Calculations on the etch step (*Si)GeF3 + HF(g) + H2O(g) → *SiH + GeF4(g) + H2O(g) (HF breaking the last Ge-Si back bond, with H2O as the proton's relay; once the site has reacted with 2 HF) on H-terminated Si0.5Ge0.5(100)-(2×1) with one H per dimer atom (at the germanium atom originally bound to fluorine at 1.73, 1.75 and 1.75 Å and to silicon at 2.39 Å, with the 2.39 Å bond being cleaved, 1.22 nm² slab model) with HSE06-D3(BJ)//r²SCAN+rVV10 (remark: r2SCAN+rVV10 missed its lab check on barriers; a lower path may exist; one random arrangement of the alloy) yield an activation barrier (from the adsorbed state) of 2.53 eV and a transition-state energy (relative to the separated reactants) of 1.61 eV.
Calculations on the etch step (*Si)(*SiH)2Si• + SF6(g) → (*Si)(*SiH)2SiF + SF5(g) (the dangling bond taking F from SF6) on Si(110) surface with each topmost Si atom bonded to one H atom (A_cell = 1.25 nm²) with r²SCAN+rVV10 (remark: this method missed its lab check on barriers; semilocal DFT tends to lower or remove radicals' barriers) yield an activation barrier (from the adsorbed state) of 0.31 eV, a transition-state energy (relative to the separated reactants) of 0.13 eV, a reverse barrier (from the adsorbed products) of 1.93 eV and an overall barrier (largest rise from any state to a later one, desorption included) of 0.31 eV.
Calculations on the reaction O-H* + O-Ta(NMe2)4* → (O)2Ta(NMe2)3* + HNMe2 (later ligand exchange; following O-H* + Ta(NMe2)5 → O-Ta(NMe2)4* + HNMe2; the grafted Ta is bonded to one O of the surface) on amorphous SiO2 surface with an OH density of 4.1 nm⁻² (in-plane supercell area 1.45 nm²) with HSE06-D3(BJ)//r²SCAN+rVV10 (remark: r2SCAN+rVV10 missed its lab check on barriers; one patch of a glass that a learned potential made; the saddle may be that of another motion) yield an activation barrier of 0.36 eV, a reverse barrier (from the adsorbed products) of 1.05 eV and an overall barrier (largest rise from any state to a later one, desorption included) of 0.80 eV.
Calculations on the etch step (*N)2SiF2 + HF(g) + HF(g) → (*N)SiF3 + *NH + HF(g) (HF breaking the Si-N back bond, with a second HF as the proton's relay; once the site has reacted with 1 HF) on a-Si3N4 with 4.3 NH2/nm² and 4.3 NH/nm² (at the Si atom initially bonded to two F (1.59, 1.61 Å) and two N (1.73, 1.75 Å), 1.73 Å bond cleaved, 1.16 nm² surface cell) with r²SCAN+rVV10 (remark: this method missed its lab check on barriers; a higher saddle may lie on the way; a proton is already shared or passed in the adsorbed state; its edge-sharing tetrahedra may be unusually reactive; one patch of a glass that a learned potential made; one site of one small amorphous model; the surface is metastable, as it has a lower form) yield an activation barrier (from the adsorbed state) of 1.48 eV and an overall barrier (largest rise from any state to a later one, desorption included) of 1.48 eV.
With r²SCAN+rVV10, we obtain for the reaction SbH2* → SbH* + H* (decomposition of an adsorbed fragment; the group's H moves to a surface Ge atom that is bonded to its site, and its Sb atom bonds to a surface Ge atom that is bonded to its site) at neighbouring atoms of two dimers in one row (Ge-SbH2 and Ge-H) on otherwise bare Ge(001)-(2×1) (in-plane supercell area 2.56 nm²) (remark: this method missed its lab check on barriers; a state with two lone dangling bonds may have a lower, spin-polarized form) an activation barrier of 0.15 eV and a reverse barrier of 0.50 eV.
With RPBE//r²SCAN+rVV10, we obtain for the reaction O-H* + O-SiH(NMe2)2* → (O)2SiH(NMe2)* + HNMe2 (later ligand exchange; following O-H* + SiH(NMe2)3 → O-SiH(NMe2)2* + HNMe2; the grafted Si is bonded to one O of the surface) on monoclinic HfO2(-111) bearing 2.3 terminal OH and 2.3 bridging OH per nm² (hydroxylated) (A_cell = 1.31 nm²) (remark: r2SCAN+rVV10 missed its lab check on barriers; a higher saddle may lie on the way; other bonds change too) an activation barrier of 1.14 eV.
Calculations on the reaction O-H* + SiH(NMe2)3 → O-SiH(NMe2)2* + HNMe2 (first ligand exchange) on hydroxylated monoclinic ZrO2 (-111) with terminal OH, bridging OH and H2O densities of 2.3, 2.3 and 2.3 nm⁻² respectively (in-plane supercell area 1.33 nm²) with r²SCAN+rVV10 (remark: this method missed its lab check on barriers) yield an activation barrier (from the adsorbed state) of 0.43 eV, a transition-state energy (relative to the separated reactants) of -0.48 eV, a reverse barrier (from the adsorbed products) of 1.17 eV and an overall barrier (largest rise from any state to a later one, desorption included) of 0.53 eV.
With ωB97M-V//r²SCAN+rVV10, we obtain for the reaction AsH3(g) + Cl* → AsH2* + HCl(g) (exchange with a surface group; the molecule's H atom bonds to the surface group's Cl atom, and the rest of the molecule stays on the surface) at a surface In atom on otherwise clean InP(111)A-2×2 (a neighbouring P bears H, 1.80 nm² cell) (remark: not checked against measurements; the barrier may be largely the molecule's release from another site; the saddle may be that of another motion) an activation barrier (from the adsorbed state) of 1.17 eV, a transition-state energy (relative to the separated reactants) of 0.60 eV, a reverse barrier (from the adsorbed products) of 0.09 eV and an overall barrier (largest rise from any state to a later one, desorption included) of 1.56 eV.